DFT results

We ran DFT-PBEsol on Sc₂SbTe(11-20) (space group R-3m, no. 166) (4.1 Å film) and found that its work function is 3.69 eV.
We ran hybrid DFT (HSE06) on a (001) slab of TaRh₂ intermetallic (space group I4₁/amd, no. 141) (12.0 Å film) and found that its work function is 4.74 eV.
We ran DFT-PBEsol on the (11-20) surface of MnFe3Ni (space group R3m) (8.5 Å film) (remark: doubtful) and found that its work function is 4.23 eV.
When a (11-20) slab of zirconium chromium aluminum carbide ZrCrAlC (space group P-6m2, no. 187) (6.1 Å film) is calculated with hybrid DFT (HSE06) (remark: doubtful), the work function is 3.20 eV.